Simulation summary

the calcium iridium nitride CaIrN (P4_2/mmc) was studied in LDA, where its formation energy per atom equals -0.85 eV atom⁻¹.

InGaTeS2 (Cmc21) was studied in r2SCAN+D3(BJ)+SOC, where its formation energy per atom equals -0.70 eV atom⁻¹.

YNi2In (R-3m) was studied in r2SCAN-L, where its formation energy per atom equals -0.37 eV atom⁻¹.

the Be-Zr compound Be5Zr (P6/mmm) was studied in HSE06, where its formation energy per atom equals -0.27 eV atom⁻¹.

Si3Ge7 (R3m) was studied in HSE06, where its formation energy per atom equals 0.02 eV atom⁻¹.

Within PET-MAD-S 1.6+D3(BJ) (machine-learned potential), Sb4TeSe5 (Cm) is found to have a formation energy per atom of -0.27 eV atom⁻¹.

the La-Ni-Zn compound La2NiZn (Fm-3m) was studied in HSE06 (remark: doubtful: it includes the strain energy of another functional's geometry), where its formation energy per atom equals -0.22 eV atom⁻¹.

Within PET-OMat-S+D3(BJ) (machine-learned potential), In4PSb3 (P-4m2) is found to have a formation energy per atom of -0.04 eV atom⁻¹.

the magnesium mercury telluride MgHg3Te4 (P-43m) was studied in SG4, where its formation energy per atom equals -0.26 eV atom⁻¹.

the hafnium zirconium titanium nitride Hf2Zr3TiN6 (P-62m) was studied in r2SCAN, where its formation energy per atom equals -1.85 eV atom⁻¹.

Within PBEsol+D3(BJ), CsRbLi4Cl6 (C2/m) (remark: doubtful: it includes the strain energy of another functional's geometry) is found to have a formation energy per atom of -2.03 eV atom⁻¹.

SnSi7Ge2 (Cm) was studied in SCAN (remark: doubtful: it includes the strain energy of another functional's geometry), where its formation energy per atom equals 0.07 eV atom⁻¹.

the In-Sn-Cu compound InSnCu4 (F-43m) was studied in PBEsol, where its formation energy per atom equals 0.00 eV atom⁻¹.

the Ti-Fe-Zn compound Ti3Fe2Zn (P4/mmm) was studied in r2SCAN+rVV10, where its formation energy per atom equals -0.22 eV atom⁻¹.

Within PET-OMat-S (machine-learned potential), Pt3GeSi2 (Cm) is found to have a formation energy per atom of -0.40 eV atom⁻¹.

the Mg-Nb-Ir compound MgNb2Ir3 (P4/mmm) was studied in PET-OMAD-S (machine-learned potential), where its formation energy per atom equals -0.47 eV atom⁻¹.